First-principles data

FeAl(BO3)2 in No. 148, temperature: 300, grain: 20 | Boltzmann equation in r2SCAN+U (remark: without scattering by spins) | κ_l,avg (300 K, phonon BTE, r2SCAN+U): 21.06 W m-1 K-1 | lowest directional κ_L at room temperature (r2SCAN+U, phonon BTE): 18.98 W m-1 K-1 | lattice thermal conductivity anisotropy κ_max/κ_min at room temperature (r2SCAN+U, BTE): 1.16 | average lattice thermal conductivity at room temperature for a grain size of 20 nm (r2SCAN+U): 7.8 W m-1 K-1
MgFeAlO4 in No. 74, temperature: 300 | Boltzmann equation in r2SCAN+U (remark: without scattering by spins) | κ_l,avg (300 K, phonon BTE, r2SCAN+U): 31.91 W m-1 K-1 | smallest principal value of the r2SCAN+U lattice thermal conductivity tensor at room temperature: 31.2 W m-1 K-1 | lattice thermal conductivity anisotropy κ_max/κ_min at room temperature (r2SCAN+U, BTE): 1.06
MgFeF4 in Cmmm, temperature: 300 | Boltzmann equation in r2SCAN+U (remark: without scattering by spins) | κ_l,avg (300 K, phonon BTE, r2SCAN+U): 9.73 W m-1 K-1 | smallest principal value of the r2SCAN+U lattice thermal conductivity tensor at room temperature: 8.18 W m-1 K-1 | ratio of the largest to the smallest principal lattice thermal conductivity at room temperature in r2SCAN with a Hubbard U correction: 1.5
calcite-type FeBO3 in No. 167, temperature: 300, grain: 20 | Boltzmann equation in r2SCAN+U (remark: without scattering by spins) | κ_l,avg (300 K, phonon BTE, r2SCAN+U): 17.06 W m-1 K-1 | lowest directional κ_L at room temperature (r2SCAN+U, phonon BTE): 16.00 W m-1 K-1 | lattice thermal conductivity anisotropy κ_max/κ_min at room temperature (r2SCAN+U, BTE): 1.10 | average lattice thermal conductivity at room temperature for a grain size of 20 nm (r2SCAN+U): 6.9 W m-1 K-1